Y2Co2B2C [C2/m] by DFT (r2SCAN) => perceptual lightness L* 74, redness (a*) 0.00, b* value 2, CIELAB chroma C* 2